Compound	Space group	System	Theory	Surface energy of the most stable (100) termination in the C-rich limit [J/m^2]	Work function of the energetically preferred (100) termination in the carbon-rich limit [eV]
Ti3C2As	P63/mmc	face: (1 0 0), rich: C	r2SCAN meta-GGA	1.78	4.44